cleavage of the Si–Cl bond in the SiH(SiH<sub>3</sub>)<sub>2</sub>–Cl cluster model of halogen-etched silicon by OH⁻ in aqueous solution, microsolvated by 3 additional H2O, c(etchant) = 1 mol/L, direct path without an adduct | r²SCAN-D4/SMD//B3LYP-D4 (remark: this method missed its lab check) | Gibbs energy change ΔG for forming the prereaction complex from the separated reactants at 25 °C: 36.1 kJ/mol | Gibbs free energy of the product complex relative to the separated reactants at 25 °C: -79.4 kJ/mol
aqueous-phase reaction of HF plus H<sub>3</sub>O⁺ with the zirconium silicate model cluster Zr(OH)<sub>3</sub>–OSi(OH)<sub>3</sub> that breaks the Zr–O bond, microsolvated by 3 additional H2O, c(preassociated etchant) = 1 mol/L, entering ligand first adds to the metal center | r²SCAN-D4/SMD//B3LYP-D4 (remark: this method missed its lab check; includes the metal's uptake of water; the metal may hold too few waters; forms with a further bridge, which can be much lower, were left out) | Gibbs energy change ΔG for forming the prereaction complex from the separated reactants at 25 °C: -76.3 kJ/mol | G(TS1) − G(separated reactants) for Zr–F formation at 25 °C: -44.5 kJ/mol | Gibbs free energy of the first intermediate (bond intact, new non-water ligand on the metal) relative to the separated reactants at 25 °C: -111.7 kJ/mol | G<sub>rel</sub> of the 2nd TS (2 H transfers, T = 25 °C, zero at isolated reactants): -75.7 kJ/mol | second-intermediate free energy referenced to the free reactants (bond not yet broken, entering group other than water bonded to the metal, 25 °C): -78.3 kJ/mol | Gibbs energy ΔG of the Zr–O bond-breaking transition state TS3 at 25 °C referenced to infinitely separated reactants: -52.2 kJ/mol
the aqueous cleavage of the B-O bond of B(OH)F-OSi(OH)3 (a cluster model of borosilicate glass) by HF with H3O⁺, 3 further explicit waters, etchant at 1 mol/L, its parts already together, associative path | PBE0-D3(BJ)/SMD//B3LYP-D4 (remark: this method missed its lab check) | Gibbs energy change ΔG for forming the prereaction complex from the separated reactants at 25 °C: 21.0 kJ/mol | Gibbs energy of activation for TS1 measured from the separated reactants (B-F formation and H transfer, 25 °C): 34.4 kJ/mol | relative free energy ΔG of the adduct IM1 at 25 °C (separated reactants taken as zero): 4.2 kJ/mol | relative Gibbs energy of TS2 (hydrogen transfer, 25 °C, separated reactants as zero): 13.0 kJ/mol | relative Gibbs energy of the adduct INT2 (25 °C, separated reactants as zero): 9.4 kJ/mol | Gibbs free energy of the product complex relative to the separated reactants at 25 °C: -4.0 kJ/mol
the aqueous cleavage of the Si-C bond of SiF3-CH3 (a cluster model of a low-k organosilicate) by F⁻, 3 further explicit waters, etchant at 1 mol/L, associative path | ωB97M-V/C-PCM//B3LYP-D4 (remark: this method missed its lab check) | Gibbs energy change ΔG for forming the prereaction complex from the separated reactants at 25 °C: 40.7 kJ/mol | Gibbs energy of the first transition state relative to the separated reactants (Si-F forms and Si-O forms, 25 °C): 95.1 kJ/mol | ΔG<sub>IM</sub> relative to the sum of the isolated reactants (adduct intermediate, T = 25 °C): 11.9 kJ/mol | ΔG‡(TS2) with respect to the separated reactants for Si–C scission with H transfer at 25 °C: 116.2 kJ/mol | Gibbs free energy of the product complex relative to the separated reactants at 25 °C: -110.9 kJ/mol
Si-Si bond cleavage in Si(SiH<sub>3</sub>)<sub>2</sub>(OH)-SiH<sub>3</sub> (a cluster model of silicon) by NH<sub>2</sub>O⁻ in aqueous solution, plus 3 explicit H2O, etchant conc. 1 M, proceeding associatively | PBE0-D3(BJ)/SMD//B3LYP-D4 (remark: this method missed its lab check) | Gibbs energy change ΔG for forming the prereaction complex from the separated reactants at 25 °C: -24.5 kJ/mol | Gibbs energy of activation for TS1 measured from the separated reactants (Si-O formation and H transfer, 25 °C): 17.0 kJ/mol | relative free energy ΔG of the adduct IM1 at 25 °C (separated reactants taken as zero): 0.3 kJ/mol | ΔG(separated reactants → TS2) for Si–Si bond cleavage at 25 °C: 28.2 kJ/mol | G<sub>rel</sub> of intermediate 2 after bond scission and attachment of a new group to the center (25 °C, reference: separated reactants): 14.5 kJ/mol | relative Gibbs energy of the third transition state (hydrogen transfer, 25 °C, separated reactants = 0): 13.4 kJ/mol
OH⁻ attack on cluster-modeled low-k organosilicate (SiF<sub>3</sub>-CH<sub>3</sub>) in water with Si-C bond rupture, plus 2 explicit H2O, etchant conc. 1 M, proceeding associatively | PBE0-D3(BJ)/SMD//B3LYP-D4 (remark: this method missed its lab check) | Gibbs energy change ΔG for forming the prereaction complex from the separated reactants at 25 °C: 33.9 kJ/mol | Gibbs energy of activation for TS1 measured from the separated reactants (Si-O formation and H transfer, 25 °C): 37.7 kJ/mol | ΔG<sub>IM</sub> relative to the sum of the isolated reactants (adduct intermediate, T = 25 °C): -49.8 kJ/mol | Gibbs energy of the second transition state relative to the separated reactants (Si-O forms, Si-C breaks and H transfer, 25 °C): 88.6 kJ/mol | Gibbs free energy of the product complex relative to the separated reactants at 25 °C: -144.0 kJ/mol
aqueous cleavage of the P-O bond of [PH(O)2-OPH(O)2]²⁻ by water, model with 3 extra explicit waters, reacting associatively in pure water | r²SCAN-D4/SMD//B3LYP-D4 (remark: this method missed its lab check; continuum solvation is poor at so high a charge) | Gibbs energy change ΔG for forming the prereaction complex from the separated reactants at 25 °C: -9.2 kJ/mol | ΔG<sub>TS1</sub> vs. isolated reactants (P–O bond making plus 2 H transfers, T = 25 °C): 115.0 kJ/mol | ΔG<sub>IM</sub> relative to the sum of the isolated reactants (adduct intermediate, T = 25 °C): 92.8 kJ/mol | Gibbs free energy of the product complex relative to the separated reactants at 25 °C: -36.7 kJ/mol
reaction of GeF<sub>3</sub>–OGe(OH)<sub>3</sub> (model compound for GeO<sub>2</sub>) with HF and the H<sub>3</sub>O⁺ ion that cleaves the Ge–O linkage in water, associative reaction path, 1 M etchant as a preformed complex, 3 added explicit waters | LC-ωPBE-D3(BJ)/SMD//B3LYP-D4 (remark: this method missed its lab check) | Gibbs energy change ΔG for forming the prereaction complex from the separated reactants at 25 °C: 34.7 kJ/mol | relative free energy ΔG of the adduct IM1 at 25 °C (separated reactants taken as zero): -1.7 kJ/mol | G(TS2) − G(separated reactants) for the Ge–F bond-forming and H-transfer step at 25 °C: 23.2 kJ/mol | relative Gibbs energy of the adduct INT2 (25 °C, separated reactants as zero): -30.7 kJ/mol | ΔG(INT3, adduct) vs. separated reactants at 25 °C: -26.0 kJ/mol | ΔG‡ of TS4 measured from the separated reactants at 25 °C (Ge–O scission and H transfer): 11.3 kJ/mol
Si-Si bond cleavage in SiHF<sub>2</sub>-SiH<sub>3</sub> (a cluster model of silicon) by OH⁻ in aqueous solution, plus 3 explicit H2O, etchant conc. 1 M, proceeding associatively | DLPNO-CCSD(T)/CBS//B3LYP-D4 plus ωB97M-V/SMD solvation (remark: this method missed its lab check) | Gibbs energy change ΔG for forming the prereaction complex from the separated reactants at 25 °C: 36.1 kJ/mol | relative free energy ΔG of the adduct IM1 at 25 °C (separated reactants taken as zero): -52.5 kJ/mol | ΔG(separated reactants → TS2) for Si–Si bond cleavage at 25 °C: -3.8 kJ/mol | G<sub>rel</sub> of intermediate 2 after bond scission and attachment of a new group to the center (25 °C, reference: separated reactants): -16.7 kJ/mol | ΔG(TS3, 2 H transfers) vs. separated reactants at 25 °C: -10.1 kJ/mol | Gibbs free energy of the product complex relative to the separated reactants at 25 °C: -174.2 kJ/mol
Si–O bond cleavage in Si(OH)<sub>3</sub>-OSiH<sub>3</sub> (a cluster model of SiO<sub>2</sub>) by aqueous NH<sub>2</sub>OH attacking through its O atom, plus 3 explicit H2O, etchant conc. 1 M, proceeding associatively | r²SCAN-D4/SMD//B3LYP-D4 (remark: this method missed its lab check) | Gibbs energy change ΔG for forming the prereaction complex from the separated reactants at 25 °C: 7.1 kJ/mol | G(TS1) − G(separated reactants) for Si–O formation at 25 °C: 40.9 kJ/mol | relative free energy ΔG of the adduct IM1 at 25 °C (separated reactants taken as zero): 28.2 kJ/mol | relative Gibbs energy of the adduct INT2 (25 °C, separated reactants as zero): 79.9 kJ/mol | Gibbs free energy of the product complex relative to the separated reactants at 25 °C: 32.3 kJ/mol
Si–O bond-breaking step in the wet etching of SiO<sub>2</sub> (modeled by the Si(OH)<sub>3</sub>-OSiH<sub>3</sub> cluster) by aqueous HO<sub>2</sub>⁻ with retention of the etchant's O–O bond, plus 3 explicit H2O, etchant conc. 1 M, proceeding associatively | r²SCAN-D4/SMD//B3LYP-D4 (remark: this method missed its lab check) | Gibbs energy change ΔG for forming the prereaction complex from the separated reactants at 25 °C: -23.8 kJ/mol | G(TS1) − G(separated reactants) for Si–O formation at 25 °C: 14.0 kJ/mol | ΔG<sub>IM</sub> relative to the sum of the isolated reactants (adduct intermediate, T = 25 °C): 0.9 kJ/mol | Gibbs energy at 25 °C of the second transition state, where the silicon–oxygen bond breaks, referenced to infinitely separated reactants: 40.2 kJ/mol | Gibbs free energy of the product complex relative to the separated reactants at 25 °C: -7.6 kJ/mol
HF-facilitated water attack on cluster-modeled SiO<sub>2</sub> (Si(OSiH<sub>3</sub>)<sub>2</sub>(OH)-OSiH<sub>3</sub>) with Si-O bond rupture in an aqueous medium, plus 3 explicit H2O, etchant conc. 1 M, proceeding associatively | PBE0-D3(BJ)/SMD//B3LYP-D4 (remark: this method missed its lab check) | Gibbs energy change ΔG for forming the prereaction complex from the separated reactants at 25 °C: 24.2 kJ/mol | G(TS1) − G(separated reactants) for Si–O formation at 25 °C: 67.7 kJ/mol | ΔG<sub>IM</sub> relative to the sum of the isolated reactants (adduct intermediate, T = 25 °C): 63.0 kJ/mol | relative Gibbs energy of TS2 at 25 °C (Si-O cleavage and 2 H transfers, separated reactants set to zero): 85.3 kJ/mol | Gibbs free energy of the product complex relative to the separated reactants at 25 °C: 37.2 kJ/mol
aqueous-phase Ge–H bond breaking by the HF<sub>2</sub>⁻ ion in GeH(GeH<sub>3</sub>)<sub>2</sub>-H (a molecular model of germanium), 1 further explicit water, etchant at 1 mol/L, direct path with no adduct | LC-ωPBE-D3(BJ)/SMD//B3LYP-D4 (remark: this method missed its lab check; with so few waters the separated reactants lie too high, so the etchant seems too reactive) | Gibbs energy change ΔG for forming the prereaction complex from the separated reactants at 25 °C: 32.6 kJ/mol | ΔG(separated reactants → TS) at 25 °C for Ge–H rupture accompanied by Ge–F formation and H transfer: 142.9 kJ/mol | Gibbs free energy of the product complex relative to the separated reactants at 25 °C: 35.8 kJ/mol
cleavage of the Si–F bond in the SiH(SiH<sub>3</sub>)<sub>2</sub>–F cluster model of halogen-etched silicon by OH⁻ in aqueous solution, plus 3 explicit H2O, etchant conc. 1 M, proceeding associatively | PBE0-D3(BJ)/SMD//B3LYP-D4 (remark: this method missed its lab check) | Gibbs energy change ΔG for forming the prereaction complex from the separated reactants at 25 °C: 38.0 kJ/mol | ΔG<sub>IM</sub> relative to the sum of the isolated reactants (adduct intermediate, T = 25 °C): -10.5 kJ/mol | Gibbs energy at 25 °C of the second transition state, where the silicon–fluorine bond breaks, referenced to infinitely separated reactants: -3.6 kJ/mol | Gibbs free energy of the product complex relative to the separated reactants at 25 °C: -33.6 kJ/mol
aqueous Ge-Si scission with HF<sub>2</sub>⁻ as the etching species (Ge(SiH<sub>3</sub>)<sub>3</sub>-SiH<sub>3</sub> cluster for SiGe), microsolvated by 3 additional H2O, c(etchant) = 1 mol/L, direct path without an adduct | r²SCAN-D4/SMD//B3LYP-D4 (remark: this method missed its lab check) | Gibbs energy change ΔG for forming the prereaction complex from the separated reactants at 25 °C: 30.5 kJ/mol | Gibbs energy of the transition state relative to the separated reactants (Si-F forms, Ge-F forms, Ge-Si breaks and H transfer, 25 °C): 177.1 kJ/mol | Gibbs free energy of the product complex relative to the separated reactants at 25 °C: 47.3 kJ/mol
the aqueous cleavage of the Si-N bond of Si(OSiH3)2(OH)-NHSiH3 (a cluster model of silicon oxynitride) by OH⁻, 3 further explicit waters, etchant at 1 mol/L, associative path | r²SCAN-D4/SMD//B3LYP-D4 (remark: this method missed its lab check) | Gibbs energy change ΔG for forming the prereaction complex from the separated reactants at 25 °C: -12.0 kJ/mol | Gibbs energy of activation for TS1 measured from the separated reactants (Si-O formation and H transfer, 25 °C): 32.2 kJ/mol | relative free energy ΔG of the adduct IM1 at 25 °C (separated reactants taken as zero): -1.7 kJ/mol | relative Gibbs energy of TS2 (hydrogen transfer, 25 °C, separated reactants as zero): 27.8 kJ/mol | relative Gibbs energy of the adduct INT2 (25 °C, separated reactants as zero): 22.5 kJ/mol | Gibbs free energy of the product complex relative to the separated reactants at 25 °C: -50.2 kJ/mol
Si(NH<sub>2</sub>)<sub>3</sub>-NH<sub>2</sub> + H2O reaction in aqueous solution (Si–N cleavage, silicon nitride cluster model), model with 3 extra explicit waters, reacting associatively in pure water | PBE0-D3(BJ)/SMD//B3LYP-D4 (remark: this method missed its lab check) | Gibbs energy change ΔG for forming the prereaction complex from the separated reactants at 25 °C: 3.3 kJ/mol | G(TS1) − G(separated reactants) for Si–O formation at 25 °C: 69.7 kJ/mol | relative free energy ΔG of the adduct IM1 at 25 °C (separated reactants taken as zero): -11.6 kJ/mol | relative Gibbs energy of the adduct INT2 (25 °C, separated reactants as zero): -9.5 kJ/mol | Gibbs energy at 25 °C of the second transition state, where the silicon–nitrogen bond breaks, referenced to infinitely separated reactants: -7.4 kJ/mol | Gibbs free energy of the product complex relative to the separated reactants at 25 °C: -64.9 kJ/mol
oxidative attack of aqueous HO<sub>2</sub>⁻ on the Si–Sn bond of the SiH<sub>3</sub>–SnH<sub>3</sub> cluster model of SiGeSn, multistep oxidation in 1 M etchant with 3 extra explicit solvent waters | ωB97M-V/SMD//B3LYP-D4 (remark: this method missed its lab check) | Gibbs energy change ΔG for forming the prereaction complex from the separated reactants at 25 °C: 16.8 kJ/mol | G(TS1) − G(separated reactants) for Si–O formation at 25 °C: 30.7 kJ/mol | ΔG<sub>IM</sub> relative to the sum of the isolated reactants (adduct intermediate, T = 25 °C): 18.3 kJ/mol | TS2 free energy at 25 °C referenced to infinitely separated reactants (Sn-O bond making, Si-Sn and O-O bond breaking, H transfer): 42.1 kJ/mol | Gibbs free energy of the product complex relative to the separated reactants at 25 °C: -408.5 kJ/mol
Ge-Si bond breaking by H2O in the water-solvated Ge(SiH<sub>3</sub>)F<sub>2</sub>-SiH<sub>3</sub> cluster model of SiGe, 3 additional explicit water molecules, pure water, direct pathway without an adduct | ωB97M-V/C-PCM//B3LYP-D4 (remark: this method missed its lab check) | Gibbs energy change ΔG for forming the prereaction complex from the separated reactants at 25 °C: 7.7 kJ/mol | free energy of activation for the first step (Ge–O bond formation with Ge–Si bond scission and H transfer) measured from the separated reactants at 25 °C: 172.1 kJ/mol | free energy at 25 °C of the bond-cleaved intermediate with a new group on the centre, relative to the isolated reactants: 168.6 kJ/mol | G<sub>rel</sub> of the 2nd TS (2 H transfers, T = 25 °C, zero at isolated reactants): 171.8 kJ/mol | Gibbs free energy of the product complex relative to the separated reactants at 25 °C: -5.6 kJ/mol
rupture of the Ti–O linkage of Ti(OH)<sub>3</sub>–OSi(OH)<sub>3</sub> (a molecular model of titanium silicate) on reaction with HCl in water, microsolvated by 3 additional H2O, c(preassociated etchant) = 1 mol/L, entering ligand first adds to the metal center | ωB97M-V/C-PCM//B3LYP-D4 (remark: this method missed its lab check; includes the metal's uptake of water; the metal may hold too few waters; forms with a further bridge, which can be much lower, were left out) | Gibbs energy change ΔG for forming the prereaction complex from the separated reactants at 25 °C: -20.4 kJ/mol | G(TS1) − G(separated reactants) for Ti–Cl formation at 25 °C: -30.2 kJ/mol | Gibbs free energy of the first intermediate (bond intact, new non-water ligand on the metal) relative to the separated reactants at 25 °C: -29.6 kJ/mol | relative Gibbs energy of TS2 (hydrogen transfer, 25 °C, separated reactants as zero): 9.4 kJ/mol | second-intermediate free energy referenced to the free reactants (bond not yet broken, entering group other than water bonded to the metal, 25 °C): -0.9 kJ/mol | Gibbs energy ΔG of the Ti–O bond-breaking transition state TS3 at 25 °C referenced to infinitely separated reactants: 15.2 kJ/mol
F⁻-mediated splitting of Si(OH)<sub>3</sub>-N(CH<sub>3</sub>)<sub>2</sub> (SiCN model cluster) at its Si–N bond under aqueous conditions, plus 3 explicit H2O, etchant conc. 1 M, proceeding associatively | r²SCAN-D4/SMD//B3LYP-D4 (remark: this method missed its lab check) | Gibbs energy change ΔG for forming the prereaction complex from the separated reactants at 25 °C: 3.3 kJ/mol | G(TS1) − G(separated reactants) for Si–F formation at 25 °C: 38.4 kJ/mol | ΔG<sub>IM</sub> relative to the sum of the isolated reactants (adduct intermediate, T = 25 °C): -5.6 kJ/mol | Gibbs energy at 25 °C of the second transition state, where the silicon–nitrogen bond breaks, referenced to infinitely separated reactants: -2.8 kJ/mol | Gibbs free energy of the product complex relative to the separated reactants at 25 °C: -33.6 kJ/mol
Ga-As bond breaking by acid hydrolysis (H<sub>3</sub>O⁺, aqueous) in the GaCl<sub>2</sub>(H<sub>2</sub>O)-AsH<sub>2</sub> cluster model of GaAs, hydrolysis reaction, 3 additional explicit waters, etchant concentration 1 mol/L | r²SCAN-D4/SMD//B3LYP-D4 (remark: this method missed its lab check; includes the metal's uptake of water; the metal may hold too few waters) | Gibbs energy change ΔG for forming the prereaction complex from the separated reactants at 25 °C: 21.8 kJ/mol | Gibbs free energy of the first transition state (H transfer) relative to the separated reactants at 25 °C: 49.8 kJ/mol | free energy of the intermediate with respect to the isolated reactants at 25 °C (bond unbroken, no new group on the metal center except water): 28.3 kJ/mol | Gibbs free energy of the product complex relative to the separated reactants at 25 °C: 15.5 kJ/mol
HF-mediated Si–N bond cleavage in the Si(NH<sub>2</sub>)<sub>3</sub>-NHSi(NH<sub>2</sub>)<sub>3</sub> cluster model of SiN_x in water, plus 3 explicit H2O, etchant conc. 1 M, proceeding associatively | LC-ωPBE-D3(BJ)/SMD//B3LYP-D4 (remark: this method missed its lab check) | Gibbs energy change ΔG for forming the prereaction complex from the separated reactants at 25 °C: -18.6 kJ/mol | G(TS1) − G(separated reactants) for Si–F formation at 25 °C: 15.9 kJ/mol | relative free energy ΔG of the adduct IM1 at 25 °C (separated reactants taken as zero): -50.9 kJ/mol | relative Gibbs energy of the adduct INT2 (25 °C, separated reactants as zero): -9.9 kJ/mol | relative Gibbs energy of the third transition state (hydrogen transfer, 25 °C, separated reactants = 0): -1.4 kJ/mol | ΔG(INT3, adduct) vs. separated reactants at 25 °C: -29.8 kJ/mol
aqueous reaction Si(NH<sub>2</sub>)-NH + H2O (Si–N cleavage, assisted by H<sub>3</sub>PO<sub>4</sub>) at a corner of the Si3N4 model cage Si<sub>4</sub>(NH)<sub>6</sub> with H termination of the other corners, plus 3 explicit H2O, etchant conc. 1 M, proceeding associatively | ωB97M-V/C-PCM//B3LYP-D4 (remark: this method missed its lab check) | Gibbs energy change ΔG for forming the prereaction complex from the separated reactants at 25 °C: 6.9 kJ/mol | G(TS1) − G(separated reactants) for Si–O formation at 25 °C: 24.7 kJ/mol | ΔG<sub>IM</sub> relative to the sum of the isolated reactants (adduct intermediate, T = 25 °C): 15.8 kJ/mol | relative Gibbs energy of TS2 (Si-N cleavage and H transfer, 25 °C, separated reactants = 0): 18.0 kJ/mol | Gibbs free energy of the product complex relative to the separated reactants at 25 °C: -78.2 kJ/mol